According to HLE17, LiCu2PSe4 (space group I-42m) (remark: doubtful) has a m_e* of 0.31 m0. At the PBEsol+DMFT level, TiWPtAl3 (space group Amm2) (-1% [010] uniaxial strain) shows a largest long-lived d-shell local moment in the paramagnetic state of 0.098 Bohr magnetons, a largest instantaneous d-shell moment m_inst of 1.601 Bohr magnetons and a mass enhancement factor of 1.076.